First-principles data

At the r2SCAN with a full core hole level, an O atom (neighbours In at 2.14 Å (which has 6 O), In at 2.18 Å (6 O), In at 2.24 Å (5 O), In at 2.40 Å (5 O)) in a-InGaZnO (In:Ga:Zn = 4:1:1) (defect-free cell from quench 7, reconstructed into a lower-energy geometry, 1 eV spectral smearing, energy scale anchored to the experimental peak of ZnO) (remark: such values missed their lab check; a learned potential made the glass) shows an oxygen K-edge XAS onset (0.25 Mb cross-section threshold) of 531.48 eV, a normalized first moment of the O K-edge XAS spectrum over 528–548 eV of 537.97 eV, an O K-edge XANES peak energy (peak 1 of 3) of 533.4 eV, a hν at the 2nd of 3 O K-edge absorption maxima of 536.5 eV and an energy of the 3rd of 3 peaks in the O K-edge XAS spectrum of 538.7 eV.
According to r2SCAN, an O atom (bonded to 2 In and 1 Ga; 3.07 Å from the defect) at an O vacancy (charge 0; the missing O was bonded to 3 In and 1 Ga; nearest metals Ga at 1.5 Å, In at 2.0 Å, In at 2.4 Å, In at 2.5 Å and Ga at 3.5 Å) in amorphous oxide of In and Ga in the atomic ratio 1:1 (remark: not checked against measurements; a learned potential made the glass; with the core hole its sign may differ) has an initial-state O 1s core-level binding energy shift relative to the O average in the defect-free film of -0.10 eV and an initial-state O 1s core-level binding energy shift relative to the same atom in the defect-free structure of 0.06 eV.
At the G0W0@ωB97X-D3(BJ)//ωB97X-D3(BJ) level, gaseous MePO3H2 (name: methylphosphonic acid) shows a binding energy of occupied level 1, counted from the highest, with levels of like energy grouped of 11.3 eV, a binding energy of occupied level 2, counted from the highest, with levels of like energy grouped of 12.9 eV, a binding energy of occupied level 3, counted from the highest, with levels of like energy grouped of 13.2 eV, a binding energy of occupied level 4, counted from the highest, with levels of like energy grouped of 13.5 eV, a binding energy of occupied level 5, counted from the highest, with levels of like energy grouped of 15.1 eV and a binding energy of occupied level 6, counted from the highest, with levels of like energy grouped of 15.1 eV.
At the r2SCAN+rVV10 level, polar orthorhombic (Pca21) ZrO2 with Si on 3.12% of the cation sites and Ti on 3.12% of the cation sites (stress-free, one quasi-random Zr30SiTiO64 cell, lowest unconstrained path found for polarization reversal in 32 formula units) (remark: the polar phase is strongly distorted) shows a volume per cation site at the transition state of 33.88 Å3 and a theoretical bandgap energy (at the transition state) of 3.70 eV.
At the r2SCAN+rVV10 with HSE06 band edges level, a Pt_i center in 1T-HfS2 (P-3m1, no. 164) (remark: a lower state may be missing) shows a ZPL position for electron capture by a center of charge +2 of 1.04 eV, a relaxation energy E_rel (electron capture, initial charge +2) of 0.34 eV, a mean energy of the phonons coupled to electron capture by a center of charge +2 of 30 meV, a lower-bound Huang-Rhys factor for capture of an electron by the defect with charge +2 of 11.6, a classical barrier for electron capture by multiphonon emission at a center of charge +2 of 0.35 eV and a free-to-bound emission linewidth at 300 K (electron capture in charge state +2) of 0.33 eV.
At the LAK on r2SCAN geometries level, an In atom (neighbours O at 2.10, 2.17, 2.17, 2.23 and 2.23 Å; H at 1.92 Å; nearest metal In at 3.15 Å; 1.92 Å from the defect) at an O vacancy holding one H (charge +1; as H on metal; the missing O was bonded to 3 In and 1 Ga; nearest metals In at 2.1 Å, Ga at 2.2 Å, In at 2.2 Å, In at 2.5 Å and In at 3.4 Å) in amorphous oxide of In and Ga in the atomic ratio 3:1 (remark: such values missed their lab check, which had only other elements; a learned potential made the glass) shows a ¹¹⁵In NQCC (C_Q) of 125 MHz and an asymmetry ηQ of the quadrupole coupling tensor of 0.69.
At the ωB97X-D3(BJ) level, the gas-phase protolysis Ti(N(CH3)2)2Cl2 + N2H4 → Ti(N(CH3)2)(NH2NH)Cl2 + HN(CH3)2 shows a ΔS of reaction at 1 bar and 298 K of -5.4 J/(mol K) and a reaction zero-point energy change ΔE_ZPE of 0.8 kJ/mol.
According to PBEsol, Ca/Ge co-substituted wurtzite GaN with cation-site fractions of 4.17% Ca and 4.17% Ge (0 GPa, Ga44Ca2Ge2N48 quasirandom supercell, single configuration, one polar domain) (remark: not checked against measurements) has an e33 of 0.78 C/m2, an e31 of -0.42 C/m2, an e15 of -0.31 C/m2 and a clamped-film piezoelectric coefficient e31,f of -0.63 C/m2.
According to rev-vdW-DF2, *CH3CCHC → *CH2CCHC + *H on Ni2Al3(10-11) (Al-terminated) has a C-H bond length in the transition state (breaking bond) of 1.70 angstrom, a rigid-slab imaginary frequency at the first-order saddle point, given as a positive number of 798 cm-1, a q_Bader(ads) at the TS of -3.20 e and a ZPE correction to Ea,fwd of -0.17 eV.
At the ωB97M-V/SMD//B3LYP-D4 with 12 explicit outer waters level, the aqueous species Ge(H3SiO4)2(OH)3(H2O)⁻ (octahedral, singlet, ligand bound by 2 O, protonated at O ×6; ligand, in any protonation state: silicate) shows a combined IAO charge of all outer-sphere H2O molecules of 0.00 e.
At the PBEsol on rescaled r2SCAN geometries level, interstitial I in HfN (Fm-3m) (most stable site, I takes a site of N and pushes that atom out, I next to 6 Hf and 12 N, host N displaced off the lattice sites, I taken from HI with release of H2) (remark: not checked against measurements; the lowest interstitial has a host atom off its site, which may take a high barrier to reach; the small cell strains the interstitial, raising its energy) shows a solution energy without ZPE correction of 14.01 eV and a ZPE-corrected solution energy (ZPE from r2SCAN) of 14.04 eV.
At the RPBE//rev-vdW-DF2 level, the reaction Ti(CH3CH(CH3)O)2* → Ti(CH3CH(CH3)O)(CH3C(CH3)O)* + H* on Si/Ti-terminated Ti5Si3(0001) (remark: the program warned about an electronic state) shows an activation barrier relative to the adsorbed reactant of 0.63 eV.